Task: estimate the PET-OMat-S (machine-learned potential) result for TiTa2NiSi4 (space group Pmm2).
Answer: bulk modulus 160 GPa